According to PBEsol, MoP in P6₃/mmc (uniaxial strain ε = -3% along [1-100]) has a mean transverse strain ε_trans of 0.790 %.
According to PBE, ordered GeS₀.₂Se₀.₂Te₀.₆ in Cm (uniaxial strain ε = +1% along [010]) has a volume per atom of 25.8 Å³/atom.
At the PBE+U level, Mn₃FeNi₃O₈ in C2/m shows a volume per atom of 10.7 Å³/atom.
According to r²SCAN, TiNb₂Mo₃N₆ in P3m1 (+4.5% [11-20]/[1-100] shear strain) has a density of electronic states g(E) within roughly 0.4 eV on either side of the Fermi level of 0.419 states/eV per atom, a strain energy per atom of 9.470 meV/atom and a shear stress of 7.059 GPa.
According to PET-MAD-S 1.6 (machine-learned potential), GePb3C6 in Cm has a volume per atom of 17.0 Å³/atom.
According to r²SCAN, In2AlAs3 in I-4m2 (-3.6% biaxial strain in the (110) plane, other dimensions held) has a lowest optical-branch frequency at the BZ center (negative for an imaginary mode) of 46.51 cm^-1.
According to PBEsol, NbAsP in Cm has a shortest As–neighbor distance in the first coordination shell of 2.409 Å and a largest As–ligand distance in the first coordination shell of 3.344 Å.
At the r²SCAN level, CuZn₂GaS₄ in I-42m (uniaxial strain ε = +1% along [001]) (remark: without LO-TO splitting) shows a maximum zone-center phonon frequency (no LO-TO splitting) of 354 cm^-1.
According to AM05, FeSi-type RuSi in P2₁3 has a Hill shear modulus of 118.4 GPa, a polycrystalline Young's modulus (Hill) of 304.6 GPa, an elastic stiffness coefficient c11 of 356.4 GPa, an elastic stiffness coefficient c12 of 179.0 GPa and an elastic stiffness coefficient c44 of 143.6 GPa.
At the MACE-MPA-0 (machine-learned potential) level, HfZrSn2O8 in C2/m shows a formation energy from the elements of -2.69 eV/atom.
According to PBEsol, La₄ZrSi₂O₁₂ in R-3 (under biaxial strain of -2.4% in the (0001) plane) has a volume per atom of 11.3 Å³/atom.
According to PBEsol, ZrTaGe₂ in Pmm2 has a largest Zr–ligand distance in the first coordination shell of 3.094 Å.
According to HSE06@PBE, ordered LiCd₀.₅Zn₀.₅P in R3m (uniaxial strain ε = -1.5% along [1-100]) has a calculated direct band gap of 1.601 eV.
At the PBE level, Ga in I-43d (+3% uniaxial strain along [110], other dimensions held) shows a mean NN distance of 2.864 Å, a shortest Ga–neighbor distance in the first coordination shell of 2.863 Å and a largest Ga–ligand distance in the first coordination shell of 2.919 Å.
At the PBE level, a sheet of ZnCdP2S6 (+2% biaxial strain in its plane) shows an ionisation energy of 6.31 eV.
At the LDA level, ordered Mg₀.₅Zn₀.₅GeO₃ in R3 (+2.4% [11-20] uniaxial strain, lateral dimensions fixed) shows a calculated direct band gap of 2.816 eV.
At the PBEsol level, Zn2BiNbN4 in Pm (-0.75% biaxial strain in the (010) plane) shows a strain energy per atom of 1.138 meV/atom and an average in-plane stress (σxx + σyy)/2 (tensile > 0) of -1.661 GPa.
At the LDA level, HgZnS2 in P-6m2 shows a lowest optical-branch frequency at the BZ center (negative for an imaginary mode) of -170.0 cm^-1.
According to PBEsol, Ru₂Ni₂CuAl₅ in P2/m (uniaxial strain ε = +2.4% along [001]) has a volume per atom of 12.7 Å³/atom.
According to PBE, RuCoAg₂ in Fm-3m has a density of electronic states g(E) within roughly 0.2 eV on either side of the Fermi level of 1.135 states/eV per atom, a Fermi-surface average of vF of 2.841 10⁵ m/s, a spin polarization near EF of -70.28 %, a highest spin moment of any atom of 1.893 Bohr magnetons, an isotropically averaged Drude plasma energy of 5.157 eV and a (ρλ)_avg over directions of 7.816 10⁻¹⁶ Ω m².
According to EAM (force field), L12 NiAu₃ in Pm-3m (uniaxial strain ε = +3% along [110]) has a volume per atom of 15.7 Å³/atom.
According to PBE+U, KTl₂MnF₆ in P-1 has a net magnetic moment μ of 0.40 μ_B/atom.
At the PBEsol level, RuZrN₂ in P-6m2 shows a formation energy from the elements of -0.34 eV/atom.
According to GFN1-xTB (tight binding), rock-salt TiC in Fm-3m (uniaxial strain ε = -1% along [001]) has a strain energy per atom of 1.109 meV/atom and a tension-positive uniaxial stress of -3.776 GPa.
At the PET-OMat-S (machine-learned potential) level, Cd4Zn2S3Se3 in P3m1 shows a lowest optical-branch frequency at the BZ center (negative for an imaginary mode) of 24.79 cm^-1.
At the HSE06@PBE level, Ba₂LaNbO₆ in C2/m (-3% equibiaxial strain in (100), other strain components zero) shows a calculated direct band gap of 5.143 eV.
According to vdW-DF-cx, NbWSe2Te2 in P3m1 has a calculated bandgap energy of 0.00 eV.
According to PBE+D3(BJ), TiSnS₃Te in P3m1 (under biaxial strain of +1% in the (0001) plane) (remark: doubtful) has a density of electronic states g(E) within roughly 0.2 eV on either side of the Fermi level of 0.177 states/eV per atom.
According to MACE-MPA-0 (machine-learned potential), CaLaAlO4 in I4mm has a Hill shear modulus of 87.93 GPa, a polycrystalline Young's modulus (Hill) of 222.7 GPa, an elastic stiffness coefficient c11 of 260.1 GPa, an elastic stiffness coefficient c12 of 88.46 GPa, an elastic stiffness coefficient c13 of 124.2 GPa and an elastic stiffness coefficient c33 of 236.6 GPa.
According to WC, RuNiGe₂ in P4/mmm (remark: without LO-TO splitting) has a maximum zone-center phonon frequency (no LO-TO splitting) of 270 cm^-1.
At the LDA level, CrB-type YGe in Cmcm shows a calculated bandgap energy of 0.00 eV. As measured, it has a band gap of 0 eV (metallic, no gap).
At the PBEsol level, ordered Mg₀.₅Zn₀.₂₅Cd₀.₂₅O in P-4m2 (remark: doubtful) shows a hole eff. mass (directional harmonic avg.) of 0.698 m_0.